GaMo$_8$Nb$_2$ (C2/m) was studied in r²SCAN, where its absorption cross section per particle volume (C$_{abs}$/V) for a small sphere immersed in water, 400 to 700 nm equals 9.4 μm²/μm³ and its absorption cross section per particle volume (C$_{abs}$/V) for a small sphere immersed in water, 700 to 1350 nm equals 2.9 μm²/μm³.